Simulation summary

a-In-Zn-O (cation ratio In:Zn = 2:1), O atom (bonded to 3 In and 1 Zn at 2.04 to 2.21 Å), defect-free, quenched sample 8
functional: LAK on r²SCAN geometries
remark: such values missed their lab check; a learned potential made the glass
oxygen-17 quadrupolar coupling C_Q: -2.27 MHz